Computed values

HISS gives intermetallic ZrRuCuZn (Pmmm, #47) a volume of 15.0 Å³/atom.
r²SCAN predicts that WYBaKO6 (F-43m, #216) has a volume of 14.5 Å³/atom.